Simulation summary

Q: What does DFT-LDA give for Ga3AlN2P2 in Cm (remark: doubtful: it includes the strain energy of another functional's geometry)?
A: The formation energy from the elements is -0.54 eV/atom.